DFT results

Task: estimate the r²SCAN result for AgHoSe2 in I41/amd (remark: doubtful: it includes the strain energy of another functional's geometry).
Answer: formation energy -1.4 eV per atom

Task: estimate the rSCAN result for KF in Fm-3m (at 2.5 GPa) (remark: doubtful).
Answer: hole mass (harmonic mean over directions) 2.679 m_e

Q: What does rigid-ion Morse (force field) give for GeSi2O6 in C2 (ε_biax = -1% in the (001) plane)?
A: The energy relative to the unstrained cell is 0.638 meV/atom and the mean in-plane stress, positive in tension is -0.760 GPa.

Task: estimate the LDA result for AlB5N6 in Cm (ε_biax = -1.2% in the (100) plane).
Answer: volume 6 Å³ per atom

Task: estimate the r²SCAN result for monoclinic MnSb2S4 (ε_biax = -1.5% in the (001) plane).
Answer: magnetic moment 0.7 μB per atom

Task: estimate the PBEsol result for simple cubic arsenic.
Answer: density of states within about 0.2 eV of the Fermi level 0.421 states/eV per atom

Task: estimate the PET-OMAD-S (machine-learned potential) result for Cu5Cd in P6/mmm.
Answer: lowest optical phonon at the zone centre (negative if imaginary) -58.61 cm⁻¹

Task: estimate the PET-MAD-S 1.6 (machine-learned potential) result for VZrSiGe in Pmm2 (P = 7.5 GPa).
Answer: volume 15 Å³ per atom

Task: estimate the PBEsol result for C15 Cr2Nb (ε_biax = +3% in the (001) plane).
Answer: density of states within about 0.2 eV of the Fermi level 1.049 states/eV per atom, energy relative to the unstrained cell 15.67 meV/atom and mean in-plane stress, positive in tension 6.136 GPa

Task: estimate the PBEsol result for B20 manganese monosilicide in P213.
Answer: density 6.171 g/cm³, mean distance to the nearest neighbour 2.259 Å, lattice constant a 4.471 Å and mean distance from the Si site to its 13 nearest neighbours 2.567 Å
Experimentally, MnSi (P213) has a density of 5.9 g/cm³ (given as specific gravity) and a = 4.557 Å (cubic).

Task: estimate the r²SCAN result for Pb2BiNaO6 in P4mm.
Answer: density 7.721 g/cm³, mean distance to the nearest neighbour 2.143 Å, lattice constant a 5.549 Å, lattice constant c 5.185 Å and mean distance from the Pb site to its 6 nearest neighbours 2.306 Å

Task: estimate the PBEsol result for cubic SrRuO3 in Pm-3m.
Answer: lattice constant a 3.911 Å, density 6.569 g/cm³ and mean distance to the nearest neighbour 2.118 Å
Experimentally, SrRuO3 (orthorhombic, Pnma) has a density of 6.484 g/cm³.